Within PBE, GeLaMn5Pr2 in No. 74 is found to have a lattice constant a of 7.372 Å, a lattice constant b of 13.49 Å and a lattice constant c of 7.750 Å.
Within PBEsol, GeO8Ti3 in No. 65 is found to have a computed band gap of 1.42 eV.
Within PBE+D3(BJ), Al3As4B in No. 215 (remark: doubtful: it includes the strain energy of another functional's geometry) is found to have a formation energy of -0.18 eV/atom.
Al2AsPO8 in P222 (-1.6% biaxial strain in the (100) plane) was studied in PBE0@PBE, where its computed smallest direct gap equals 6.358 eV.
FePtPdNi in Pmmm (-2.4% biaxial strain in the (010) plane) was studied in BLYP, where its magnetic moment equals 1.14 μB/atom.
Within MACE-MPA-0 (machine-learned potential), ScCrO3 in P4mm (at 3 GPa) is found to have a volume of 12.0 Å³/atom.
spinel zinc indate (+2.4% uniaxial strain along [001]) was studied in PBE, where its energy relative to the unstrained cell equals 2.792 meV/atom and its uniaxial stress, positive in tension equals 2.959 GPa.
Within r2SCAN, SbTeTh in No. 129 (+1% biaxial strain in the (100) plane) is found to have a lattice constant c of 9.268 Å, a density of 8.715 g/cm³, a mean distance to the nearest neighbour of 3.245 Å, a shortest distance from Te to its first shell of neighbours of 3.304 Å, a longest distance from Te to its first shell of neighbours of 3.406 Å and a strain normal to the (100) plane of -1.006 %.